1. gas-phase reaction CH2I2 → CHI2 + H: ωB97M(2)//PBE0-D3(BJ) BDE at 298 K 405.0 kJ/mol